[GGA-PBEsol] Ag5Ge [C2/m]: mass per unit volume = 10.14 g/cm^3, mean nearest-neighbour distance = 2.853 Å, a = 4.976 Å, lattice constant b = 8.586 Å, cell parameter along the c axis = 4.989 Å, conventional unit-cell parameter β = 109.9 °
[LDA] wurtz-stannite CZSiS, +1.5% strain along [001], no Poisson relaxation: computed bandgap energy = 1.15 eV; vs measured: unstrained Cu2ZnSiS4 (orthorhombic, wurtzite-derived, Pmn21): band gap = 3.04 eV
[MACE-MPA-0 (machine-learned potential)] Mn2Co3Ge [P-3m1]: lowest zone-center optical phonon frequency (negative if imaginary) = 136.3 cm-1
[r2SCAN+D3(BJ)-ATM] NbGeO4 [I-4], in the VGeO4 lattice: electronic density of states near the Fermi level (within about 0.2 eV) = 0.512 states/eV per atom